According to HSE06, a neutral missing gold atom (v_Au) in Au2RhY in No. 123 (32-atom host supercell, chemical potentials taken from the elemental phases) (remark: doubtful: it includes the strain energy of another functional's geometry) has a formation energy of 1.26 eV.

At the HSE06 level, the (100) surface of CoSi2Ta2 in No. 12 (12.6 Å thick layer) (remark: doubtful: it includes the strain energy of another functional's geometry) shows an E_surf of 2.73 J m⁻².